Calculated properties

| Compound | Symmetry | Theory | Remark | Result |
|---|---|---|---|---|
| MnFe3Ni2 | C2/m, monoclinic | DFT-PBEsol | doubtful | longitudinal sound speed in the polycrystalline material 6.336 km/s; polycrystalline transverse sound velocity 3.628 km/s; θ_D^el 545.4 K |
| MnCoPt2Ni2 | P2/m, monoclinic | DFT-PBEsol | - | longitudinal sound speed in the polycrystalline material 4.893 km/s; polycrystalline transverse sound velocity 2.605 km/s; θ_D^el 374.1 K |
| silver tetracyanoborate | P-43m, cubic | hybrid DFT (HSE06) | - | longitudinal sound speed in the polycrystalline material 4.489 km/s |
| MnBiS2 | C2/m | DFT-PBEsol | - | longitudinal sound speed in the polycrystalline material 3.965 km/s; polycrystalline transverse sound velocity 1.654 km/s; θ_D^el 206.1 K |
| NaLiRaSnSe4 | I-4, tetragonal | DFT-PBEsol | - | longitudinal sound speed in the polycrystalline material 3.183 km/s; polycrystalline transverse sound velocity 1.716 km/s; θ_D^el 186.8 K |
| Sc5CuS8 | F-43m | PET-MAD-S 1.6 (machine-learned potential) | - | longitudinal sound speed in the polycrystalline material 6.040 km/s; polycrystalline transverse sound velocity 2.990 km/s; θ_D^el 361.0 K |
| magnesium polonide | F-43m, cubic | DFT (r2SCAN) | - | longitudinal sound speed in the polycrystalline material 3.007 km/s; polycrystalline transverse sound velocity 1.477 km/s; θ_D^el 148.4 K |
| TiTaFeCo | F-43m, cubic | EAM (force field) | - | longitudinal sound speed in the polycrystalline material 4.636 km/s; polycrystalline transverse sound velocity 2.074 km/s; θ_D^el 289.7 K |